[ωB97X-D3(BJ)] the transition state of the gas-phase ligand exchange Ni(CH2CHCH2)Cp + SiH2Cl2 → NiCpCl + SiH2ClCH2CHCH2, triplet path: magnitude of the imaginary frequency = 158 cm-1, Ni-Si distance (additional bond between the two reactants) = 2.85 Å, Ni-Si Mayer bond order (additional bond between the two reactants) = 0.14, Ni-H distance (additional bond between the two reactants) = 1.91 Å, Ni-H Mayer bond order (additional bond between the two reactants) = 0.20, total Hirshfeld charge on the first reactant's atoms = 0.07 e
[transition-state theory on optB88-vdW//r²SCAN+rVV10] hydroxylated m-ZrO2(-111), bridging OH coverage 4.5 nm⁻², reaction O-H* + butanal → O-(butanal·H)*, 1.33 nm² periodic slab, gas held at 10 Pa (remark: r2SCAN+rVV10 missed its lab check on sticking probabilities; includes a rearrangement of the surface; the product can fall back, so it assumes a further step that takes 1 s): log10 of the net rate per site in s⁻¹, ignoring competing reactions (150 °C) = -10.0, log10 of the net rate per site in s⁻¹, ignoring competing reactions (250 °C) = -10.8, log10 of the net rate per site in s⁻¹, ignoring competing reactions (350 °C) = -11.4, log10 of the net rate per site in s⁻¹, ignoring competing reactions (450 °C) = -11.9
[r²SCAN+rVV10] β-ZrF4(100) surface, reaction Zr(NH2)3* + F* + NH3(g) → Zr(NH2)4* + HF(g) at a top Zr atom (originally bonded to 6 F), periodic surface cell, 1.54 nm² in area (remark: not checked against measurements; a state may be metastable): reaction energy of the ligand's uptake = 1.27 eV
[transition-state theory on r²SCAN+rVV10] clean Cu(111), reaction [C4H10O3P]* + MoO2Cl2 → Cl* + [C4H10O3P]MoO2Cl* at a full inhibitor layer of butylphosphonic acid (bound by BuPO3H2 → PC4H10O3* + ½ H2; 5.4 per nm²), 1.48 nm² periodic slab, gas held at 10 Pa (remark: not checked against measurements; a higher saddle may lie on the way; from a constrained structure, not a true saddle; the top may be a constrained point on the way into the layer; with estimated vibrations): Arrhenius activation energy of the reaction from the adsorbed state (400 °C) = 1.07 eV, log10 of the prefactor of the reaction from the adsorbed state in s⁻¹ (400 °C) = 13.0, log10 of the rate constant of the reaction from the adsorbed state in s⁻¹ (400 °C) = 4.9, log10 of the forward rate per site in s⁻¹, ignoring the reverse reaction (400 °C) = -5.5
[r²SCAN with half a core hole] a-InGaZnO4, O atom (neighbours Ga at 1.91 Å (which has 4 O), In at 2.21 Å (4 O), In at 2.33 Å (6 O), In at 2.42 Å (6 O); 1.95 Å from the defect) at an O vacancy (charge +2; the missing O was bonded to 3 In and 1 Zn; nearest metals In at 2.2 Å, Zn at 2.3 Å, In at 2.4 Å, In at 2.6 Å and Ga at 3.1 Å), 1 eV smearing, energy calibration from the experimental ZnO peak position (remark: not checked against measurements; a learned potential made the glass): peak cross-section of the O K-edge absorption (1st of 3 peaks) = 1.20 Mb, peak cross-section of the O K-edge absorption (2nd of 3 peaks) = 1.14 Mb, peak cross-section of the O K-edge absorption (3rd of 3 peaks) = 0.44 Mb
[HSE06-D3(BJ)//r²SCAN+rVV10] (101) surface of α-cristobalite SiO2 with a single-silanol density of 4.9 nm⁻², etch step (*O)3Zr(OH) + HF(g) + H2O(g) → (*O)3ZrF + H2O(g) + H2O(g) (HF replacing OH, with H2O as the proton's relay; Zr in place of the reacting Si atom), simulation box with 1.63 nm² in-plane area: theoretical gap of the thin slab with its surface states (before the step) = 7.52 eV, highest occupied level of the slab (before the step, relative to vacuum) = -9.06 eV, lowest unoccupied level of the slab (before the step, relative to vacuum) = -1.54 eV, theoretical gap of the thin slab with its surface states (after the step, with any gaseous product gone) = 7.64 eV, highest occupied level of the slab (after the step, with any gaseous product gone, relative to vacuum) = -9.10 eV, lowest unoccupied level of the slab (after the step, with any gaseous product gone, relative to vacuum) = -1.46 eV
[RPBE//PBE0-D3(BJ)] gas-phase reaction SiH3CH2CHCH2 → CH2CHCH2 + SiH3: reaction enthalpy at 298 K = 251.2 kJ/mol
[r2SCAN] TiN (space group Fm-3m), suspended 0.63 nm diameter [111]-oriented nanowire, 24 atoms/cell, cell formula Ti12N12, 300 K, I ∥ wire axis, site-projected within atomic spheres (remark: magnetic here, unlike the bulk, perhaps spuriously): share of the ballistic conductance (on the undercoordinated atoms) = 77.0 %